Calculated properties

HSE predicts that Br substituting for Se (site 2 of 3) in ZnIn2SSe3 in P1 (1 in 15) (remark: doubtful: it includes the strain energy of another functional's geometry) has an energy of substitution of 1.19 eV. LDA predicts that a $\mathrm{Hg_{B}}$ center in Ga$_3$BAs$_4$ in P1 (on 1 of 4 sublattice sites) (remark: doubtful: it includes the strain energy of another functional's geometry) has an energy of substitution of -0.37 eV. PET-OMAD-S (machine-learned potential) predicts that W substituting for In in rock-salt InAs in Fm-3m (1 in 16) has an energy of substitution of 1.11 eV. r2SCAN+rVV10 predicts that a $\mathrm{Pb_{Si}}$ center (next to 3 Ge and 1 Sn) in Sn$_5$Ge$_4$Si$_3$ in P3m1 (on 1 of 9 sublattice sites) has an energy of substitution of -0.12 eV. r2SCAN+rVV10 predicts that a $\mathrm{Sn_{Ta}}$ center in TaMoN in P4/nmm (on 1 of 8 sublattice sites) has an energy of substitution of 4.60 eV. r²SCAN gives a $\mathrm{Lu_{Ti}}$ center in ramsdellite titanium(IV) oxide (on 1 of 8 sublattice sites) an energy of substitution of 1.85 eV. HSE predicts that a $\mathrm{Li_{Mn}}$ center in orthorhombic MnAl$_6$ (on 1 of 4 sublattice sites) has an energy of substitution of 0.26 eV. r2SCAN+rVV10 gives a $\mathrm{Pb_{Ag}}$ center in AgCuAsO$_4$ in I$\bar{4}$ (on 1 of 4 sublattice sites) an energy of substitution of -1.34 eV.